Computed values

We ran rev-vdW-DF2 on COH on Al/Rh-terminated RhAl(110) and found that its sum of net atomic Bader charges over the adsorbate is -0.30 e, its ΔWF on adsorption, 1.01 nm² per adsorbate is -0.41 eV and its top harmonic vibrational frequency of the adsorbed species is 3494 cm^-1.
When the reaction O-H* + Hf(MeCp)2Me(OMe) → O-Hf(MeCp)2Me* + MeOH (Hf(MeCp)2Me(OMe) = methoxo(methyl)bis(methylcyclopentadienyl)hafnium) at a full inhibitor layer of bis(dimethylamino)dimethylsilane (bound by SiMe2(NMe2)2 + H* → SiC4H12N* + C2H7N; 1.7 per nm²) on amorphous HfO₂ film surface with an areal OH density of 6.7/nm² (1.19 nm² supercell, gas pressure 10 Pa) is calculated with transition-state theory on ωB97M-V//r2SCAN+rVV10 (remark: not checked against measurements; a product has no bond to the surface, and might desorb; a surface atom is drawn up, over an unknown barrier; from a constrained structure, not a true saddle; one patch of a glass that a learned potential made; with estimated vibrations), the log10(r_net / s⁻¹) per site at 150 °C, competing reactions neglected is -19.6, the log10(r_net / s⁻¹) per site at 250 °C, competing reactions neglected is -15.8 and the log10(r_net / s⁻¹) per site at 350 °C, competing reactions neglected is -13.3.
When an adlayer of atomic Al on Al/Co-terminated CoAl(110) (0.91 nm² cell) is calculated with r2SCAN+rVV10//rev-vdW-DF2 (remark: not checked against measurements; the slab's lower magnetic state isn't used), the average formation energy per adsorbate with respect to solid Al, 1.1 adsorbates/nm² is -0.54 eV, the average formation energy per adsorbate with respect to solid Al, 4.4 adsorbates/nm² is -0.57 eV, the average formation energy per adsorbate with respect to solid Al, 6.6 adsorbates/nm² is -0.60 eV, the average formation energy per adsorbate with respect to solid Al, 8.8 adsorbates/nm² is -0.58 eV, the average formation energy per adsorbate with respect to solid Al, 11.0 adsorbates/nm² is -0.59 eV and the average formation energy per adsorbate with respect to solid Al, 13.2 adsorbates/nm² is -0.57 eV.
When an O atom (of a hydroxyl; neighbours Ga at 1.90 Å (which has 4 O), Zn at 1.99 Å (4 O); H at 0.966 Å; 0.97 Å from the defect) at interstitial H (charge +1; as a hydroxyl; nearest metals Ga at 2.4 Å, Zn at 2.5 Å, Zn at 2.6 Å, Zn at 3.1 Å and Ga at 3.2 Å) in amorphous multicomponent oxide with In, Ga and Zn cations in a mole ratio of 5:1:3 (broadening of 1 eV, energy axis shifted so the ZnO peak matches experiment) is calculated with r2SCAN with half a core hole (remark: not checked against measurements; a learned potential made the glass; includes a lasting rearrangement of the glass), the absolute height of the 1st of 2 peaks in the oxygen K-edge absorption spectrum is 1.37 Mb and the maximum cross-section σ_max of O K-edge absorption peak 2 of 2 is 0.55 Mb.
When the reaction Ti(N(CH3)2)4* + H* → Ti(N(CH3)2)3* + HN(CH3)2* on Si-terminated TiSi(210) (axes b < c < a) is calculated with harmonic transition-state theory on r2SCAN+rVV10//rev-vdW-DF2 (remark: the same calculation in rev-vdW-DF2 missed its lab check on barriers), the log10 of the forward rate constant in s⁻¹ at 200 °C, per site at unit coverages is 5.4, the log10 of the forward rate constant in s⁻¹ at 300 °C, per site at unit coverages is 6.8, the log10 of the forward rate constant in s⁻¹ at 400 °C, per site at unit coverages is 7.8 and the log10(k_rev/s⁻¹) at 300 °C, per site at unit coverages is -3.2.
When interstitial hydrogen in amorphous indium gallium zinc oxide (In:Ga:Zn = 2:3:1) (174-atom supercell, sample 1) is calculated with HSE06 (relaxed in HSE06) + transition-state theory with r2SCAN prefactors (remark: a learned potential made the glass; the activation energy is too high, to judge by measurements), the activation energy of the defect's diffusivity at charge +1, 100 to 400 °C is 1.27 eV and the log10 of the diffusion pre-exponential factor D_0 in cm²/s, charge state +1, 100 to 400 °C is -0.9.
We ran r2SCAN+rVV10 on tetragonal (P42/nmc) HfO2 with La on 6.25% of the cation sites, Sc on 6.25% of the cation sites and compensating vacancies on 3.12% of the O sites (stress-free, one quasi-random Hf28La2Sc2O62 cell) (remark: this method missed its lab check; the tetragonal cell is distorted, and is tetragonal only on average) and found that its energy above the polar orthorhombic phase (Pca2_1) is -10.4 meV per formula unit.
When CH₂C* dissociation to CHC* and H* on the Mo/N termination of β-Mo₂N(001) is calculated with rev-vdW-DF2 (remark: not checked against measurements), the reaction energy E_rxn, non-interacting separate adsorbates is 0.39 eV.